We ran r2SCAN+U on samarium chromate(V) (space group I4122) and found that its d_NN(Cr–O) is 1.70 Å and its d_NN(Sm–O) is 2.37 Å. When p-type carriers in CdI2-type silicon disulfide is calculated with r2SCAN + SOC, the largest ratio of power factor to scattering time at room temperature is 63 ×10¹⁰ W/(m K² s), the largest ratio of power factor to scattering time at 600 K is 130 ×10¹⁰ W/(m K² s) and the largest ratio of power factor to scattering time at 900 K is 170 ×10¹⁰ W/(m K² s). When negative charge carriers (e⁻) in lithium titanyl phosphate (space group Pnma) is calculated with r2SCAN + SOC (remark: The electrons are so heavy that they may hop rather than move in bands, which the calculation assumes), the S at carrier concentration 1e+18 cm⁻³ and T = 300 K is -799 μV/K, the S at carrier concentration 1e+19 cm⁻³ and T = 300 K is -600 μV/K, the S at carrier concentration 1e+20 cm⁻³ and T = 300 K is -402 μV/K and the S at carrier concentration 1e+21 cm⁻³ and T = 300 K is -203 μV/K. We ran HSE06 + SOC on electrons in RbSnIO6 (space group P6322) and found that its S at carrier concentration 1e+18 cm⁻³ and T = 300 K is -423 μV/K, its S at carrier concentration 1e+19 cm⁻³ and T = 300 K is -231 μV/K, its S at carrier concentration 1e+20 cm⁻³ and T = 300 K is -80 μV/K and its S at carrier concentration 1e+21 cm⁻³ and T = 300 K is -21 μV/K. When negative charge carriers (e⁻) in Sn2ZrBa3O9 (space group P-3m1) is calculated with r2SCAN + SOC, the largest ratio of power factor to scattering time at room temperature is 2.5 ×10¹⁰ W/(m K² s), the largest ratio of power factor to scattering time at 600 K is 6.8 ×10¹⁰ W/(m K² s) and the largest ratio of power factor to scattering time at 900 K is 12 ×10¹⁰ W/(m K² s). We ran r2SCAN+rVV10 on ZnCd3Se4 (space group P-43m) and found that its vibrational Helmholtz free energy at 50 K is 23 meV per atom, its vibrational Helmholtz free energy at 100 K is 16 meV per atom, its vibrational Helmholtz free energy at 200 K is -10 meV per atom, its vibrational Helmholtz free energy at 298 K is -47 meV per atom, its vibrational Helmholtz free energy at 600 K is -206 meV per atom and its vibrational Helmholtz free energy at 1000 K is -477 meV per atom. We ran DFT-r2SCAN on pyrite-type iridium oxide and found that its mean vibrational wavenumber of the Ir sublattice is 208 cm⁻¹ and its mean vibrational wavenumber of the O sublattice is 547 cm⁻¹. We ran DFT-r2SCAN on davanite (TiK2Si6O15) and found that its total (electronic + ionic) dielectric constant is 8.